Calculated properties

| Compound | Space group | Functional | r2SCAN electron-phonon resistivity at 300 K in the lowest-resistivity direction [μΩ·cm] | Maximum-to-minimum directional resistivity ratio from the r²SCAN functional | Electrical resistivity due to phonon scattering at 77 K, calculated with Ziman's formula and the r2SCAN functional [μΩ·cm] | r2SCAN relative temperature coefficient of the electron-phonon resistivity, d(ln ρ)/dT, at 300 K [% per K] | r2SCAN Drude scattering time τ at 300 K [fs] | Plasma energy ħω_p (r2SCAN) [eV] |
|---|---|---|---|---|---|---|---|---|
| titanium cadmium boride Ti$_{5}$CdB$_{8}$ | P$\bar{6}$m2 | r²SCAN | 9.55 | 5.70 | 1.36 | 0.426 | 33.9 | 3.31 |